Simulation summary

* clean amorphous InGaZnO4, surface In atom (bonded to 4 O, and to O of the adsorbate; 1.2 Å below the adsorbate-free surface's top heavy atom) beside intact adsorbed RuO4, adsorption density 0.86 nm⁻²: r2SCAN+rVV10 (remark: one small patch, and a learned potential made the glass) length of the shortest indium–oxygen bond 1.97 angstrom, largest bonded In–O distance 2.31 angstrom, interatomic distance of the In-O bond (substrate to adsorbate) 2.23 angstrom
* diamond cubic Si (space group Fd-3m), N on Si's site, charge 0, spin 1/2, about C3v symmetry, nucleus: N with 3 Si at 1.84 Å, part of the defect, 3.14 Å from the atom with the most spin: PBEsol on HSE06 geometries isotropic ¹⁴N hfcc 40.6 MHz, dipolar hyperfine coupling T of ¹⁴N (A∥ = A_iso + 2T) 1.35 MHz, ¹⁴N nuclear quadrupole coupling constant -2.67 MHz, integrated spin magnetization in the atom's Voronoi volume 0.061 electrons